Simulation summary

- K2Ca2(CO3)3 (space group R3, no. 146): HSE calculated band gap Eg 6.85 eV